Calculations on Hf diffusion along the (11-21)[1-100] symmetric tilt grain boundary in hcp Ru with DFT-PBEsol (remark: the same calculation in r2SCAN missed its lab check) yield an energy change on segregation from the lowest-energy site in bulk Ru (negative if energetically favourable) of -0.52 eV.
With DFT (r2SCAN), we obtain for Ta diffusion along the coincidence interface of Ru(0001) with Ti-terminated TiN(111) (matched at 16:13 surface cells, rotated by 13.9°, TiN strained by 0.3% and 0.3%) (remark: this method missed its lab check; an idealized interface) an energy change on segregation from the lowest-energy site in bulk Ru (negative if energetically favourable) of -0.18 eV.